crystal; space group; case; theory; remark; electron effective mass m* [m_e]
Pb2Sb2STe4; R3m; -; r²SCAN; -; 0.44
FrRuCl6; R-3; -; GGA-PBEsol; "not the ground state; doubtful"; 1.32
Al5As3Sb2; Imm2; -; BEEF-vdW; -; 0.10
K2AlH5; P4/mmm; -; r²SCAN; -; 0.50
CuGaSiSe4; I-4; -; GGA-PBEsol; -; 0.18
CuAgAl2O4; P-3m1; (2,2) superlattice; GGA-PBEsol; -; 1.00
LiYAuAl; F-43m; -; WC; doubtful: the gap is so narrow that the bands may be inverted; 0.53
LiScSn2O6; R3; -; GGA-PBEsol; -; 0.42
KInP2S6; Imm2; -; GGA-PBEsol; -; 0.57
Ag2GaBO4; I-4; -; mBJ; -; 0.42
KLiPdCl6; P312; -; mBEEF; doubtful; 4.31
CsLaMo2O8; P-3m1; -; r²SCAN; -; 1.41
ordered Rb0.5Na0.5TaO3; Fm-3m; -; GGA-PBEsol; -; 0.39
ScSbO4; I41/a; -; r²SCAN; -; 0.46
TiSi3C4; P-4m2; -; LDA; doubtful; 0.37
ordered ZnS0.25Se0.5Te0.25; P-4m2; -; r²SCAN; -; 0.13